Simulation summary

Q: What does DD-PBE0 on HSE06 geometries give for interstitial O next to interstitial O in 4H-SiC (P63mc) (4H polytype, charge -1, spin 1/2, about C1 symmetry, nucleus: Si with 4 C at 1.86 to 1.90 Å, 1.86 Å from the atom with the most spin) (remark: this charge is never the stable one)?
A: The site spin magnetisation (Voronoi-cell integration) is 0.013 electrons.

Task: estimate the DFT-HSE06 result for a Si-on-N antisite defect adjacent to O in an interstitial position in beta-silicon nitride (P6₃/m, #176) (charge 0, spin 1/2, on the N site with 3 Si at a mean 1.74 Å, about C1 symmetry, nucleus: Si with 1 O at 1.65 Å and 3 N at 1.70 to 1.81 Å, 2.64 Å from the atom with the most spin) (remark: this charge is never the stable one).
Answer: site spin magnetisation (Voronoi-cell integration) 0.040 electrons, PAW-sphere p spin population of the atom 0.005 electrons and d-projected spin magnetization within the atom's PAW sphere 0.008 electrons

Q: What does PBEsol on HSE06 geometries give for Os in an interstitial position in diamond cubic silicon (charge +1, spin 1/2, about D2d symmetry, nucleus: Si with 4 Si at 2.35 to 2.36 Å, 4.5 Å from the atom with the most spin, mean of 8 alike) (remark: sensitive to the k-mesh)?
A: The site spin magnetisation (Voronoi-cell integration) is 0.005 electrons.

Q: What does DD-PBE0 on HSE06 geometries give for an Al substitutional on Hf adjacent to a F substitutional on O in monoclinic hafnium dioxide (P2₁/c, #14) (charge +1, spin 1/2, on the O site with 3 Hf at a mean 2.08 Å, about C1 symmetry, nucleus: Hf with 7 O at 2.04 to 2.21 Å, 2.21 Å from the atom with the most spin) (remark: a lower, rearranged state exists)?
A: The site spin magnetisation (Voronoi-cell integration) is -0.009 electrons.